Computed values

clean Mo(110) surface, bis(cyclopentadienyl)dihydridomolybdenum adsorbed on a full inhibitor layer of acetic acid (bound by AcOH → C2H3O* + O* + ½ H2; 3.9 per nm²), less one molecule per cell,, surface cell area 1.54 nm² | r2SCAN+rVV10 | minimum H(molecule)–Mo(surface) distance: 1.90 Å | shortest molybdenum–oxygen distance, from the molecule to an inhibitor: 2.10 Å | Mo height of the precursor above the pristine layer's top heavy atom: -0.4 Å | net Bader charge on the adsorbed molecule: 0.25 e
Si(100)-(2×1), with one H on each dimer atom, carrying the product of Si-H* + MoCl5 → Si-MoCl4* + HCl, H2 adsorbed, 1.18 nm² cell | r2SCAN+rVV10 | minimum H(molecule)–Mo(surface) distance: 3.62 Å